Calculated properties

crystal; symmetry; system; method; result
YAlO3; Imma; -; PBE; lowest Γ-point phonon frequency excluding acoustic modes (imaginary reported as negative) 111.2 cm⁻¹
KLuS2; R-3m; -; r2SCAN; "lowest Γ-point phonon frequency excluding acoustic modes (imaginary reported as negative) 100.6 cm⁻¹; average high-frequency dielectric constant 4.530; n∞ (orientational average) 2.128; refractive index difference ne − no -0.257"
t-Te; -; uniaxial [1-100] strain of +0.8%; SevenNet-l3i5 (machine-learned potential); lowest Γ-point phonon frequency excluding acoustic modes (imaginary reported as negative) 55.88 cm⁻¹
WMoSe4; -; sheet, -0.75% uniaxial strain in its plane, at right angles to a shortest lattice vector; Stillinger-Weber (force field); lowest Γ-point phonon frequency excluding acoustic modes (imaginary reported as negative) 122.0 cm⁻¹
MgGaCH; P4/mmm; -; PBEsol; lowest Γ-point phonon frequency excluding acoustic modes (imaginary reported as negative) 138.6 cm⁻¹
Mg3Al2O6; R3m; -; rigid-ion Morse (force field); lowest Γ-point phonon frequency excluding acoustic modes (imaginary reported as negative) 65.68 cm⁻¹
Mo2SeTe3; P3m1; +1% uniaxial strain along [11-20]; PET-MAD-S 1.6+D3(BJ) (machine-learned potential); lowest Γ-point phonon frequency excluding acoustic modes (imaginary reported as negative) 22.77 cm⁻¹
Ge5Si3; P3m1; at 4 gigapascals; PBE; lowest Γ-point phonon frequency excluding acoustic modes (imaginary reported as negative) 49.13 cm⁻¹
CuZnO2; P3m1; -; SevenNet-0 (machine-learned potential); lowest Γ-point phonon frequency excluding acoustic modes (imaginary reported as negative) 68.80 cm⁻¹
Zr2SnSiO8; Pmmm; -; PBEsol; "lowest Γ-point phonon frequency excluding acoustic modes (imaginary reported as negative) -117.3 cm⁻¹; average high-frequency dielectric constant 4.656; n∞ (orientational average) 2.158"
CaSb2O6; P-31m; on the lattice of PbSb2O6; r2SCAN; "lowest Γ-point phonon frequency excluding acoustic modes (imaginary reported as negative) 123.0 cm⁻¹; average high-frequency dielectric constant 3.283; n∞ (orientational average) 1.812; refractive index difference ne − no -0.189"
Li2PdSe2; Immm; -; SevenNet-l3i5 (machine-learned potential); lowest Γ-point phonon frequency excluding acoustic modes (imaginary reported as negative) 43.80 cm⁻¹